[r²SCAN] thallium(I) triiodide (space group Pnma), (001)-oriented surface, film 9.6 angstroms in thickness: E_vac − E_CBM = 4.42 eV
[HSE06] ThIrAl (space group P31m): electronic DOS in a window of about ±0.4 eV centered on the Fermi energy = 0.478 states/eV per atom